Formula, Case, Functional, Remark, Result
hydroxylated w-ZnO(0001) with a bridging OH coverage of 5.6 nm⁻², "surface O atom (bonded to H and 2 Zn; 0.1 Å above the adsorbate-free surface's top heavy atom) beside the adsorbed product of the step OH* + AcOH → OAc* + H2O, adsorption density 0.92 nm⁻²", PBEsol ΔSCF on r2SCAN+rVV10 geometries, the slab has an unscreened polarization field; the slab's own field lowers the top's lines by roughly 0.2 eV against the substrate's; the product may have lower forms, "O 1s core ionization energy (relative to the vacuum level of the surface with no adsorbate, calibrated using one experimental peak) 534.40 eV; XPS chemical shift of O 1s from the substrate component 0.87 eV"
"AlN(10-10), with one OH on each top Al and one H on each top N", "surface O atom (bonded to H and Al, and to Zr of the adsorbate; donating an H bond to O; level with the adsorbate-free surface's top heavy atom; one of 2 alike) beside intact adsorbed ZrCl4, coverage 1.08 per nm²", PBEsol ΔSCF on r2SCAN+rVV10 geometries, "its lab check passed, but had no case like this; the surface is metastable, as it has a lower form", "O 1s core ionization energy (relative to the vacuum level of the surface with no adsorbate, calibrated using one experimental peak) 536.85 eV"
"GaAs(110) fully covered with Ga-OH and As-H groups (one OH per top Ga, one H per top As)", "surface O atom (bonded to Ga, and to Zn of the adsorbate; 0.1 Å above the adsorbate-free surface's top heavy atom) beside the adsorbed product of the step O-H* + ZnEt2 → O-ZnEt* + C2H6, adsorption density 0.74 nm⁻²", PBEsol ΔSCF on r2SCAN+rVV10 geometries, "its lab check passed, but had no case like this; the surface is metastable, as it has a lower form; the product may have lower forms", "O 1s core ionization energy (relative to the vacuum level of the surface with no adsorbate, calibrated using one experimental peak) 533.97 eV"
Mo(110) with one threefold-site O atom per two top-layer Mo atoms (2×1 periodicity), "surface O atom (bonded to 3 Mo, and to W of the adsorbate; level with the adsorbate-free surface's top heavy atom; one of 2 alike) beside reacted WCl5 (split into Cl4W (on Mo and O) and Cl (on Mo)), adsorption density 0.89 nm⁻²", PBEsol ΔSCF on r2SCAN+rVV10 geometries, "its lab check passed, but had no case like this; other products may be lower", "O 1s binding energy (referenced to the Fermi level, calibrated to one measured line) 531.19 eV"
amine-functionalized monoclinic HfO2(001) bearing 3.8 bridging NH2 and 3.8 bridging OH groups per square nanometer, "surface O atom (bonded to 2 Hf, and to Hf of the adsorbate; accepting an H bond from O; 0.3 Å below the adsorbate-free surface's top heavy atom) beside intact adsorbed Hf(NMe2)4, adsorption density 0.95 nm⁻²", r2SCAN ΔSCF on r2SCAN+rVV10 geometries, "its lab check passed, but had no case like this; the surface is metastable, as it has a lower form; at best metastable, as a reacted form is lower", "O 1s core ionization energy (relative to the vacuum level of the surface with no adsorbate, calibrated using one experimental peak) 534.77 eV; XPS chemical shift of O 1s from the substrate component 0.06 eV; initial-state O 1s chemical shift referenced to the substrate signal 0.02 eV; O 1s XPS shift due to final-state effects, measured from the substrate's own peak 0.04 eV"
"O-covered Pt(111) (0.25 ML, fcc sites, 2×2)", "O atom (in C8H10O2Ru; bonded to C; the higher in binding energy of 2 such) of the adsorbed product of the step Ru(dmbd)(CO)3 → Ru(dmbd)(CO)2* + CO* (dmbd = 2,3-dimethylbutadiene), adsorption density 0.94 nm⁻²", RPBE ΔSCF on r2SCAN+rVV10 geometries, "its lab check passed, but had no case like this; the program warned about the relaxation's electronic state; the product may have lower forms", "O 1s binding energy (referenced to the Fermi level, calibrated to one measured line) 531.36 eV"
clean (-111)-oriented monoclinic ZrO2 surface, "surface O atom (bonded to 2 Zr, and to C of the adsorbate; 0.1 Å above the adsorbate-free surface's top heavy atom) beside intact adsorbed hexafluorobutadiene, adsorption density 0.75 nm⁻²", HSE06 ΔSCF on r2SCAN+rVV10 geometries, "its lab check passed, but had no case like this; at best metastable, as a reacted form is lower", "O 1s core ionization energy (relative to the vacuum level of the surface with no adsorbate, calibrated using one experimental peak) 537.15 eV; XPS chemical shift of O 1s from the substrate component 1.98 eV"
a-Si3N4 whose surface holds 4.3 F and 4.3 NH per nm², "O atom (in O2; bonded to O, and to N of the surface) of reacted O2 (split into O (on N) and O (on Si)), adsorption density 0.86 nm⁻²", HSE06 ΔSCF on r2SCAN+rVV10 geometries, "its lab check passed, but had no case like this; one small patch, and a learned potential made the glass; the surface is metastable, as it has a lower form; other products may be lower; less sure, as electrons probably drifted into a level that the hole pulls down", "O 1s core ionization energy (relative to the vacuum level of the surface with no adsorbate, calibrated using one experimental peak) 539.03 eV"
amorphous SiO2 slab with 2.1 –OSiMe3/nm² and 2.1 OH/nm² on its surface, "O atom (in C7H6O; bonded to C, and to Si of the surface) of reacted benzaldehyde (turned into C8H9O (with CH3 from the slab, on Si)), adsorption density 0.69 nm⁻²", HSE06 ΔSCF on r2SCAN+rVV10 geometries, "its lab check passed, but had no case like this; one small patch, and a learned potential made the glass; the surface is metastable, as it has a lower form; other products may be lower", "O 1s core ionization energy (relative to the vacuum level of the surface with no adsorbate, calibrated using one experimental peak) 536.76 eV; XPS chemical shift of O 1s from the substrate component -0.78 eV"
non-crystalline Ta2O5 carrying 4.7 OH per nm² of surface, "O atom (in C3H8AlO2; bonded to H and Al) of the adsorbed product of the step O-AlMe(OiPr)* + H2O → O-Al(OH)(OiPr)* + CH4 (earlier: AlMe2(OiPr) monomer binds at O-H and loses Me as CH4), adsorption density 0.79 nm⁻²", r2SCAN ΔSCF on r2SCAN+rVV10 geometries, "its lab check passed, but had no case like this; one small patch, and a learned potential made the glass; the surface is metastable, as it has a lower form; the product may have lower forms", "O 1s core ionization energy (relative to the vacuum level of the surface with no adsorbate, calibrated using one experimental peak) 535.87 eV; XPS chemical shift of O 1s from the substrate component 0.64 eV; initial-state O 1s chemical shift referenced to the substrate signal -1.19 eV; O 1s XPS shift due to final-state effects, measured from the substrate's own peak 1.83 eV"
hydroxylated α-Al2O3(0001) surface with 15.3 bridging OH groups per nm², "surface O atom (bonded to H and Al, and to Nb of the adsorbate; donating 2 H bonds to O; 0.2 Å above the adsorbate-free surface's top heavy atom) beside intact adsorbed Nb(OEt)5, adsorption density 0.73 nm⁻²", r2SCAN ΔSCF on r2SCAN+rVV10 geometries, "its lab check passed, but had no case like this", "O 1s core ionization energy (relative to the vacuum level of the surface with no adsorbate, calibrated using one experimental peak) 535.97 eV; XPS chemical shift of O 1s from the substrate component 1.73 eV; initial-state O 1s chemical shift referenced to the substrate signal 1.64 eV; O 1s XPS shift due to final-state effects, measured from the substrate's own peak 0.09 eV"
"Ru(0001), with a quarter layer of O in hcp hollows (2×2)", "O atom (bonded to C and Si, and to Ru of the surface; one of 2 alike) of intact adsorbed (3-aminopropyl)triethoxysilane, coverage 0.57 per nm²", RPBE ΔSCF on r2SCAN+rVV10 geometries, "its lab check passed, but had no case like this", "O 1s binding energy (referenced to the Fermi level, calibrated to one measured line) 532.28 eV"
bare (110)-oriented surface of rutile-structured TiO2, "surface O atom (bonded to Mo of the adsorbate; 2.1 Å above the adsorbate-free surface's top heavy atom) beside reacted MoF6 (split into F4MoO (with O from the slab, on O and Ti) and 2 × F (on Ti)), adsorption density 0.87 nm⁻²", PBEsol ΔSCF on r2SCAN+rVV10 geometries, "its lab check passed, but had no case like this; other products may be lower", "O 1s core ionization energy (relative to the vacuum level of the surface with no adsorbate, calibrated using one experimental peak) 536.49 eV; XPS chemical shift of O 1s from the substrate component 0.37 eV"
clean Al(111), "O atom (in C6MoO5; bonded to C; one of 5 alike) of reacted Mo(CO)6 (split into C6MoO5 (on Al) and O (on Al)), adsorption density 0.91 nm⁻²", RPBE ΔSCF on r2SCAN+rVV10 geometries, "its lab check passed, but had no case like this; other products may be lower", "O 1s binding energy (referenced to the Fermi level, calibrated to one measured line) 532.70 eV"
clean Pd(111), "O atom (bonded to C; O-C 1.14 Å; one of 3 alike) of intact adsorbed Mo(CO)6, adsorption density 0.95 nm⁻²", r2SCAN ΔSCF on r2SCAN+rVV10 geometries, "its lab check passed, but had no case like this; at best metastable, as a reacted form is lower; a charge-transfer final state, so the main line may lie higher", "O 1s binding energy (referenced to the Fermi level, calibrated to one measured line) 532.39 eV"
silicon (100) surface in the 2×1 reconstruction with one hydrogen atom bonded to each dimer atom, "O atom (in C6H14O3V; bonded to V) of the adsorbed product of the step Si-H* + VO(OiPr)3 → Si-VO(OiPr)2* + iPrOH, adsorption density 0.85 nm⁻²", HSE06 ΔSCF on r2SCAN+rVV10 geometries, "its lab check passed, but had no case like this; the product may have lower forms; less sure, as electrons probably drifted into a level that the hole pulls down", "O 1s core ionization energy (relative to the vacuum level of the surface with no adsorbate, calibrated using one experimental peak) 535.10 eV"
bare bixbyite Y2O3(111), "surface O atom (bonded to H and 3 Y; 0.2 Å above the adsorbate-free surface's top heavy atom) beside reacted HBr (split into Br (on Y) and H (on O)), coverage 0.52 per nm²", HSE06 ΔSCF on r2SCAN+rVV10 geometries, "its lab check passed, but had no case like this; other products may be lower", "O 1s core ionization energy (relative to the vacuum level of the surface with no adsorbate, calibrated using one experimental peak) 536.39 eV; XPS chemical shift of O 1s from the substrate component 2.64 eV"
m-phase HfO2(001) contacted on both sides by TaC(001), O atom (bonded to 2 Hf at 1.96 to 1.98 Å with an angle of 107°; 2.3 Å from the defect's centre; 3.4 Å into the monoclinic HfO2(001) from the electrode's outer plane) at an O vacancy (2.1 Å into the monoclinic HfO2(001) from the electrode's outer plane) in a stack, PBEsol ΔSCF on r2SCAN geometries, "atoms' shifts narrowly missed their lab check; one small model of the interface; the stack has a lower, rebuilt form; atoms move off their sites; the oxide's binding energies are probably too high", "O 1s BE (vs. E_F, calibrated to one measured line) 530.83 eV"
W(110) with one threefold-site O atom per two top-layer W atoms (2×1 periodicity), "surface O atom (bonded to 3 W, and to Al of the adsorbate; 0.2 Å above the adsorbate-free surface's top heavy atom; one of 2 alike) beside the adsorbed product of the step AlMe3 → AlMe2* + Me*, adsorption density 0.88 nm⁻²", PBEsol ΔSCF on r2SCAN+rVV10 geometries, "its lab check passed, but had no case like this; the product may have lower forms", "O 1s binding energy (referenced to the Fermi level, calibrated to one measured line) 531.29 eV"
bixbyite (Ia-3) In2O3 with a hydroxylated (111) face carrying bridging OH at an areal density of 3.4 nm⁻², "surface O atom (bonded to H and 3 In; 0.9 Å below the adsorbate-free surface's top heavy atom) beside reacted HBr (split into Br (on In) and H (on O)), adsorption density 0.56 nm⁻²", r2SCAN ΔSCF on r2SCAN+rVV10 geometries, "its lab check passed, but had no case like this; other products may be lower", "O 1s core ionization energy (relative to the vacuum level of the surface with no adsorbate, calibrated using one experimental peak) 536.26 eV; XPS chemical shift of O 1s from the substrate component 2.39 eV; initial-state O 1s chemical shift referenced to the substrate signal 1.51 eV; O 1s XPS shift due to final-state effects, measured from the substrate's own peak 0.88 eV"
"bare cubic TaN(100), distorted", "O atom (bonded to C, and to Ta of the surface; one of 2 alike) of intact adsorbed CO2, coverage 0.65 per nm²", RPBE ΔSCF on r2SCAN+rVV10 geometries, "its lab check passed, but had no case like this; the thin slab distorts; the surface is metastable, as it has a lower form; the slab is probably too thin, so it may be 0.4 eV off; a bond of the surface opens", "O 1s binding energy (referenced to the Fermi level, calibrated to one measured line) 531.13 eV"
bare Cu(111), "O atom (bonded to C and Si, and to Cu of the surface) of intact adsorbed SiPh(OMe)3, coverage 0.67 per nm²", RPBE ΔSCF on r2SCAN+rVV10 geometries, "its lab check passed, but had no case like this", "O 1s binding energy (referenced to the Fermi level, calibrated to one measured line) 532.74 eV"
bare (100) face of TiN, "O atom (in C5O5W; bonded to C, and to Ti of the surface; one of 4 alike) of the adsorbed product of the step W(CO)6 → W(CO)5* + CO*, adsorption density 0.86 nm⁻²", RPBE ΔSCF on r2SCAN+rVV10 geometries, "its lab check passed, but had no case like this; the program warned about the relaxation's electronic state; the product may have lower forms", "O 1s binding energy (referenced to the Fermi level, calibrated to one measured line) 532.75 eV"
amorphous HfO2 between TiN(001) electrodes, O atom (bonded to 3 Hf at 2.01 to 2.20 Å; 3.1 Å from the defect's centre; 4.3 Å into the amorphous HfO2 from the electrode's outer plane) at interstitial N (2.2 Å into the amorphous HfO2 from the electrode's outer plane) in a stack, r2SCAN ΔSCF, "atoms' shifts narrowly missed their lab check; one small model of the interface; the stack has a lower, rebuilt form; includes a wider rearrangement of the stack; the oxide's binding energies are probably too high", "O 1s BE (vs. E_F, calibrated to one measured line) 530.44 eV"